With HISS, we obtain for interstitial Fe in 4H-SiC (space group P63mc) (net spin 0 μB at charge +2 and 1 μB at charge +1, in a metastable form at charge +1) (remark: a lower electronic state was found; from an extrapolated curve; such barriers missed their lab check, and real ones can be far lower) an Eb,n (classical, CC diagram, q = +2 before capture) of 2.04 eV.
With transition-state theory on rev-vdW-DF2//r2SCAN+rVV10, we obtain for (2,4-dimethylpentadienyl)(ethylcyclopentadienyl)ruthenium adsorbed on a full inhibitor layer of acetylacetone (enol) (bound by Hacac + NH2* → C5H7O2* + NH3; 3.4 per nm²), less one molecule per cell, on a-Si3N4 slab terminated by NH2 (4.3 nm⁻²) and NH (4.3 nm⁻²) (1.16 nm² supercell, gas pressure 10 Pa) (remark: not checked against measurements; crowded by its periodic images; one patch of a glass that a learned potential made; the slab has a lower form; with estimated vibrations) a base-10 logarithm of the equilibrium fractional coverage of the intact adsorbate at 250 °C, without reactions of -8.2.